Calculated properties

## TiNi2Si3 (space group #139), (101) slab, 11.0 Å film
HSE06 hybrid DFT results
work function Φ: 4.4 eV

## PtSSe, Br_Se in a sheet, 1 in 12
r2SCAN meta-GGA results
remark: doubtful
work function Φ: 5.1 eV

## NaRhF6 (space group #225), (001) slab, 8.3 Å film
DFT (PBEsol) results
work function Φ: 7.8 eV

## Ga2Al (space group #123), (001) slab, 12.2 Å film
GAM results
remark: doubtful
work function Φ: 4.0 eV

## Co3Ga4 (space group #166), (0001) slab, 19.2 Å film
DFT-LDA results
work function Φ: 5.0 eV

## ZrInAl2 (space group I-4m2), (100) surface, 4.0 Å film
DFT (PBEsol) results
work function Φ: 4.1 eV

## MgTi5 (space group #187), (11-20) slab, 4.4 Å film
DFT-LDA results
work function Φ: 3.3 eV

## Sc3RuPt2, (10-10) slab, about 12 Å thick ({211} on the underlying cubic axes), with Ir for the outermost Pt
HSE06 hybrid DFT results
work function Φ: 3.5 eV

## VMoAs4 (space group #8), (010) slab, 9.8 Å film
DFT-LDA results
work function Φ: 4.8 eV

## Co4Ga3Ge (space group #123), (110) slab, 10.0 Å film
HSE12 results
remark: doubtful
work function Φ: 4.2 eV

## BaAg3In, (100) slab, about 8 Å thick, with Au for the outermost Ag
DFT-LDA results
work function Φ: 3.9 eV

## Ta3W2Mo (space group #156), (11-20) slab, 6.8 Å film
rev-vdW-DF2 results
work function Φ: 5.1 eV

## MgPt3 (space group #221), (111) slab, 9.0 Å film
r2SCAN meta-GGA results
work function Φ: 4.9 eV

## MgYPt2 (space group #225), (110) slab, 4.7 Å film
DFT (PBEsol) results
work function Φ: 3.3 eV

## TiIrCoGe (space group #119), (100) slab, 5.8 Å film
r2SCAN meta-GGA results
work function Φ: 4.3 eV

## Ti8C2N3 (space group #12), (110) slab, 5.1 Å film
DFT (PBEsol) results
work function Φ: 3.5 eV

## Y2ZrZn3 (space group #164), (10-10) slab, 4.2 Å film
HISS results
work function Φ: 3.1 eV

## LaIrAs2, (11-20) film, about 10 Å thick (on the ordered crystal's own axes), with Y for the outermost La
BLYP results
work function Φ: 3.6 eV

## PtAu4Ag (space group Cmc21), (110) surface, 8.4 Å film
r2SCAN meta-GGA results
work function Φ: 5.0 eV

## Nb2Pt2SeS3Te4, free-standing 2D crystal
r2SCAN meta-GGA results
remark: doubtful
work function Φ: 4.6 eV

## Pt4Pd5Ge4 (space group #87), (101) slab, 11.1 Å film
HSE06 hybrid DFT results
work function Φ: 5.0 eV

## Ag3Sn (space group #194), (0001) slab, 9.5 Å film
v2-sregTM results
work function Φ: 4.4 eV

## TaNb2C3 (space group #129), (100) slab, 9.4 Å film
HISS+SOC results
work function Φ: 3.9 eV

## RhNiP (space group #189), (10-10) slab, 20.4 Å film
optB88-vdW results
work function Φ: 5.0 eV